Calculated properties

pristine W(110), reaction Hf(NMe2)4 → C8H23HfN4* + H* (by C-H scission; Hf(NMe2)4 = tetrakis(dimethylamido)hafnium) at a full inhibitor layer of (dimethylamino)dimethyl(octyl)silane (bound by SiMe2(nOct)(NMe2) → SiC11H26N* + CH3*; 1.3 per nm²), in-plane cell area 1.48 nm² / r2SCAN+rVV10 / partial charge of the reacting W atom at the transition state from Bader analysis: 0.07 e / partial charge of the reacting C atom at the transition state from Bader analysis: 0.43 e / partial charge of the reacting H atom at the transition state from Bader analysis: -0.35 e
bare W2N(001) with the tetragonal β-Mo2N structure, reaction Ru(EtCp)2 → C14H17Ru* + H* (by C-H scission, on the surface's metal atoms; Ru(EtCp)2 = bis(ethylcyclopentadienyl)ruthenium), in-plane cell area 1.46 nm² / r2SCAN+rVV10 (remark: crowded by its periodic images; the slab has a lower form) / partial charge of the reacting W atom at the transition state from Bader analysis: 1.18 e / partial charge of the reacting C atom at the transition state from Bader analysis: -0.36 e / partial charge of the reacting H atom at the transition state from Bader analysis: -0.18 e
amorphous WO3 surface bearing 4.1 OH groups per square nanometer, a model of the native oxide on W metal, reaction C6H11O* + H* → C6H12O at a full inhibitor layer of 3-hexyne (bound by hexyne + H* → C6H11*; 2.7 per nm²), in-plane cell area 1.46 nm² / r2SCAN+rVV10 (remark: one patch of a glass that a learned potential made) / partial charge of the reacting W atom at the transition state from Bader analysis: 3.10 e / partial charge of the reacting H atom at the transition state from Bader analysis: 0.65 e